Computed values

Crystal & Space group & Case & Theory & Surface formation energy [J/m2] \\
\hline
strontium tantalum oxide (Sr5Ta2O10) & No. 4 & (10-2) slab & r2SCAN & 0.90 \\
thulium silver telluride (TmAgTe2) & No. 164 & (10-13) slab & r2SCAN & 0.39 \\
barium gallium nitride (Ba3Ga3N5) & No. 15 & (100) slab & r2SCAN & 0.62 \\
X2-Y2SiO5 & C2/c & (10-1) surface & r2SCAN & 1.10 \\
titanium indium carbide (Ti4InC2) & No. 63 & (025) slab & r2SCAN & 1.92 \\
La6Rh3Pd & P21/m & (10-2) surface & r2SCAN & 0.56 \\
Lu2NS & No. 194 & (10-11) slab & r2SCAN & 1.41 \\
double perovskite Sr2NiMoO6 & No. 87 & (001) slab & r²SCAN+U & 1.25 \\